DFT results

(0001)-oriented Sn2Pd4Mg surface (space group R-3m), film 21.7 angstroms in thickness | HISS | E_vac − EF: 4.44 eV
(100)-oriented AlNiCo2 surface (space group I-4m2), film 7.3 angstroms in thickness | PBEsol | γ_surf: 2.57 J m-2
(110)-oriented PbRa2TeO6 surface (space group Fm-3m), film 12.3 angstroms in thickness | PET-MAD-S 1.6 (machine-learned potential) | γ_surf: 0.70 J m-2
Al5Ni2Ta (space group I4/mmm) | PET-OMat-S (machine-learned potential) | formation enthalpy: -0.46 eV per atom
Ga2PdPtLa (space group Cmme), point defect Au_Pt, 1 in every 6 substituted | PBEsol | DOS within ~0.4 eV of EF: 0.619 states/eV per atom
FeNiSnO4 (space group Imma) | optPBE-vdW | DOS within ~0.4 eV of EF: 0.512 states/eV per atom | spin polarization near the Fermi level: -44.10 % | largest single-site spin moment (m_max): 3.403 μ_B
Zn5Hg3SSe7 (space group Pm), point defect Ga_Hg (next to 4 Se), 1 in every 6 substituted | HSE06 | computed maximum gap around the Fermi energy: 1.209 eV | computed highest occupied to lowest unoccupied eigenvalue gap: 0.000 eV
BaCaMn2O5 (space group P4/mmm), neutral Ca-on-Mn antisite, 36-atom cell, from the pure elements | r²SCAN (remark: not the ground state; doubtful) | ΔEf: -1.05 eV
(100)-oriented Cu2AuMg surface (space group I4/mmm), film 7.7 angstroms in thickness | HSEsol+SOC (remark: doubtful: it includes the strain energy of another functional's geometry) | γ_surf: 1.33 J m-2
(100)-oriented AgAu4Pd4 surface (space group I4/mmm), film 12.7 angstroms in thickness | EAM (force field) | γ_surf: 1.50 J m-2
Al6Cu2Ru (space group P-3m1) | PBEsol (remark: doubtful) | DOS within ~0.2 eV of EF: 0.384 states/eV per atom
Pd3ZrGe3Si (space group Pm), neutral point defect Si_Ge (next to 4 Ge, 5 Pd and 1 Zr), 32-atom supercell | r²SCAN | DOS within ~0.4 eV of EF: 0.453 states/eV per atom